* Al₃Sb₂As in No. 156: DFT-PBEsol (remark: doubtful: the gap is so narrow that the bands may be inverted) hole effective mass (harmonic mean over directions) 0.155 m₀